First-principles data

CoMn3N4 (space group I-42m) was studied in r2SCAN, where its compression modulus equals 161 GPa.

Within r²SCAN+U, Ni5V(PO4)6 (space group R3) is found to have a compression modulus of 110 GPa.

Sc6ZrSe8 (space group Fm-3m) was studied in r2SCAN, where its compression modulus equals 79 GPa.

Within r²SCAN+rVV10, Sr2La4Bi3N2 (space group I4/mmm) is found to have a compression modulus of 56 GPa.

Within r2SCAN, Ba2Mg3AlSn4 (space group P-4m2) is found to have a compression modulus of 42 GPa.

SrCa3Mn2O8 (space group P4mm) was studied in r²SCAN+U, where its compression modulus equals 152 GPa.

Within r2SCAN, HfTiIr (space group Imma) is found to have a compression modulus of 193 GPa.

Within r2SCAN, TaRhPd6 (space group I4/mmm) is found to have a compression modulus of 206 GPa.

Within r2SCAN, BaCoNiP2 (space group I-4m2) is found to have a compression modulus of 83 GPa.

YRhPdSn (space group F-43m) was studied in r2SCAN, where its compression modulus equals 132 GPa.

Mn4Ni4GeSi3 (space group Pm) was studied in r2SCAN, where its compression modulus equals 146 GPa.

Within r2SCAN, LaCr2P2 (space group I4/mmm) is found to have a compression modulus of 84 GPa.

Within r²SCAN+rVV10, FeZr6Cl14 (space group Cmce) is found to have a compression modulus of 25 GPa.

Y8CS3 (space group R-3m) was studied in r²SCAN+rVV10, where its compression modulus equals 63 GPa.

Within r2SCAN, LuPtAl (space group Pnma) is found to have a compression modulus of 130 GPa.

Within r²SCAN+rVV10, AgHg2InS4 (space group Cm) is found to have a compression modulus of 56 GPa.

Sc6Cu5Al (space group Cmmm) was studied in r2SCAN, where its compression modulus equals 92 GPa.

C10H16Cl4N6Pd (space group P-1) was studied in r²SCAN+rVV10, where its compression modulus equals 16 GPa.

Cu2As (space group P4/nmm) was studied in r2SCAN, where its compression modulus equals 120 GPa.

Within r2SCAN, orthorhombic triiron boride (space group Pnma) is found to have a compression modulus of 213 GPa.

Within r2SCAN, YNi2Zn9 (space group I41/amd) is found to have a compression modulus of 110 GPa.

Within r²SCAN+rVV10, C13H16N4O3 (space group P-1) is found to have a compression modulus of 16 GPa.

Within r2SCAN, Ca2NiN2 (space group C2/m) is found to have a compression modulus of 82 GPa.

Within r2SCAN, IrF3 (iridium trifluoride) (space group R-3c) is found to have a compression modulus of 67 GPa.

Within r2SCAN, LaMo2SbO9 (space group C2/c) is found to have a compression modulus of 42 GPa.

MgIn2Te4 (magnesium indium telluride) (space group I-4) was studied in r²SCAN+rVV10, where its compression modulus equals 28 GPa.

Within r2SCAN, Ti2PtAl (space group P4/mmm) is found to have a compression modulus of 160 GPa.

Within r²SCAN+rVV10, C2H3AgN4 (space group C2/c) is found to have a compression modulus of 36 GPa.

Within r2SCAN, Zr5ZnSn3 (space group P63/mcm) is found to have a compression modulus of 115 GPa.

Within r²SCAN+U, Cr3(PO4)2 (chromium(II) phosphate) (space group P21/c) is found to have a compression modulus of 104 GPa.

Ca4RhAg (space group C2/c) was studied in r2SCAN, where its compression modulus equals 30 GPa.

Within r2SCAN, NiRu2Pt8 (space group C2/m) is found to have a compression modulus of 261 GPa.